DFT results

When the (001) surface of Sc4O4TeS2 (Amm2) is calculated with DFT (r2SCAN), the surface energy is 0.47 J/m2.
When TlLaS2 (R-3m) is calculated with DFT (r2SCAN), the formation energy is -1.75 eV/atom.